Computed values

Cd2OS (space group Cm), (010) surface, 9.7-Å-thick slab by HISS => computed lowest direct band-gap energy E_dir 2.529 eV